DFT results

Calculations on Ga$_{2}$SbS$_{4}$ in I4/m, no. 87 with rev-vdW-DF2 yield a mean density of states in a window of roughly ±0.2 eV centred on E$_{F}$ of 0.642 states/eV per atom.